Calculated properties

Ni2AuSn4 (R-3m); RPBE + Boltzmann transport (remark: the same calculation in r2SCAN missed its lab check); electrical resistivity due to phonon scattering at 295 K, current along a 10.9 μΩ-cm; ρph along the c axis at 295 K 23.1 μΩ-cm; direction-averaged phonon-limited resistivity at 295 K 13.2 μΩ-cm